Simulation summary

With HISS, we obtain for the (100) surface of monoclinic Sr2Ag2Ga intermetallic (space group C2/c, No. 15) (10.0 Å thick film) a work function Φ of 2.48 eV. With HSEsol, we obtain for the (100) surface of monoclinic tin manganese telluride (Sn2MnTe4) (space group C2/m, No. 12) (13.5 Å thick film) a work function Φ of 4.80 eV. With HSE, we obtain for the (110) surface of cubic CoPtZn2 intermetallic (space group Fm-3m, No. 225) (6.2 Å thick film) a work function Φ of 4.66 eV. With optB88-vdW, we obtain for a thin (010)-oriented layer of LaNi2Zn5 intermetallic (about 7 Å thick, orientation given in the ordered crystal's axes, with magnesium in place of the outermost zinc) a work function Φ of 3.20 eV. Calculations on the (101) surface of tetragonal titanium aluminum antimonide (Ti5AlSb2) (space group I4/mcm, No. 140) (9.2 Å thick film) with r²SCAN yield a work function Φ of 3.86 eV. Calculations on the (11-20) surface of rhombohedral Mn2Fe2Co intermetallic (space group R3m, No. 160) (3.6 Å thick film) with HSE (remark: doubtful) yield a work function Φ of 3.43 eV. With WC, we obtain for a thin (110)-oriented layer of Ta2W intermetallic (~9 Å thick ({611} of the parent cubic lattice)) a work function Φ of 3.91 eV. Calculations on the (001) surface of orthorhombic chromium palladium arsenide (CrPdAs) (space group Pnma, No. 62) (3.8 Å thick film) with HSE yield a work function Φ of 4.40 eV. Calculations on a thin (110)-oriented layer of Ru3Ir2NiAl2 intermetallic (about 8 Å thick, orientation given in the ordered crystal's axes, with titanium in place of the outermost aluminum) with GGA-PBEsol yield a work function Φ of 4.87 eV. Calculations on the (101) surface of tetragonal Ti3Ru2Pt intermetallic (space group P4/mmm, No. 123) (8.8 Å thick film) with HISS yield a work function Φ of 3.57 eV. With vdW-DF-cx, we obtain for the (0001) surface of rhombohedral ScIr2Ga4 intermetallic (space group R-3m, No. 166) (20.7 Å thick film) a work function Φ of 4.13 eV. Calculations on a nanosheet of trigonal nickel diselenide (space group P-3m1, No. 164) (3 monolayers) with r2SCAN+D3(BJ) yield a work function Φ of 5.19 eV. With WC, we obtain for the (11-20) surface of rhombohedral Ag6Cu intermetallic (space group R-3m, No. 166) (4.3 Å thick film) a work function Φ of 4.25 eV. Calculations on the (11-20) surface of SrAuBi (space group P-6m2) (14.3 Å film) with HSE yield a work function Φ of 3.42 eV. With GGA-PBEsol, we obtain for the (110) surface of CuInSn (space group F-43m) (8.9 Å film) (remark: doubtful) a work function Φ of 4.32 eV. Calculations on the (010) surface of orthorhombic silver copper gallium sulfide (AgCu2GaS4) (space group Pmn2_1, No. 31) (12.7 Å thick film) with r²SCAN yield a work function Φ of 5.66 eV. With mBEEF, we obtain for the (11-20) surface of rhombohedral aluminum niobium carbide (AlNbC2) (space group R-3m, No. 166) (4.7 Å thick film) a work function Φ of 4.51 eV. With r2SCAN+rVV10, we obtain for the (100) surface of tetragonal RuIn3 intermetallic (space group P4_2/mnm, No. 136) (14.0 Å thick film) a work function Φ of 4.11 eV. With r²SCAN, we obtain for the (101) surface of tetragonal V5Pt4Ni intermetallic (space group P4/mmm, No. 123) (10.5 Å thick film) a work function Φ of 4.41 eV. With r²SCAN, we obtain for the (0001) surface of rhombohedral NbNi3 intermetallic (space group R-3m, No. 166) (19.2 Å thick film) a work function Φ of 4.93 eV. Calculations on the (100) surface of Nb8Mn (space group I4/mmm) (14.5 Å film) with GGA-PBEsol yield a work function Φ of 3.82 eV. Calculations on the (110) surface of cubic LaYAgZn intermetallic (space group F-43m, No. 216) (12.9 Å thick film) with HSE yield a work function Φ of 3.15 eV. With r2SCAN+SOC, we obtain for the (010) surface of La5AuSn2 (space group Pbam) (12.8 Å film) a work function Φ of 2.38 eV. Calculations on the (100) surface of Fe8Al2Si (space group C2/m) (15.0 Å film) with HISS (remark: doubtful) yield a work function Φ of 4.04 eV. Calculations on the (100) surface of orthorhombic potassium palladium telluride (K2PdTe2) (space group Immm, No. 71) (12.0 Å thick film) with r²SCAN yield a work function Φ of 3.42 eV. Calculations on the (110) surface of orthorhombic CoSn4 intermetallic (space group Ccce, No. 68) (5.4 Å thick film) with GGA-PBEsol yield a work function Φ of 4.38 eV. With r²SCAN, we obtain for the (100) surface of AgCu3 (space group P4/nmm) (4.1 Å film) (remark: doubtful) a work function Φ of 4.22 eV. With MGGAC, we obtain for the (11-20) surface of hexagonal niobium ruthenium germanide (NbRuGe) (space group P-6m2, No. 187) (10.6 Å thick film) a work function Φ of 4.55 eV. Calculations on the (10-10) surface of hexagonal calcium zinc germanide (CaZnGe) (space group P-62m, No. 189) (17.9 Å thick film) with DFT-LDA yield a work function Φ of 2.82 eV. Calculations on the (110) surface of MgAu2Bi (space group P4/mmm) (12.1 Å film) with DFT-LDA yield a work function Φ of 4.50 eV. Calculations on the (110) surface of Ag4TeSe5 (space group I4/m) (12.3 Å film) with HSE yield a work function Φ of 5.10 eV. With BEEF-vdW, we obtain for the (101) surface of Fe2CoB2 (space group P4/mbm) (7.6 Å film) a work function Φ of 4.83 eV.